uncovered (110) face of tantalum, surface Ta atom (bonded to 10 Ta, and to F of the adsorbate; 0.1 Å above the adsorbate-free surface's top heavy atom; one of 5 alike) beside reacted SF6 (split into FS (on Ta) and 5 × F (on Ta)), coverage 0.81 × 10¹⁴ cm⁻² by r2SCAN on r2SCAN+rVV10 geometries (remark: other products may be lower) -> Bader charge of Ta (ground state) 0.12 e, Bader charge of Ta (with the core hole, counting its charge) -0.57 e, range of the initial-state Ta 4f7/2 shifts over the like atoms (highest less lowest) 0.36 eV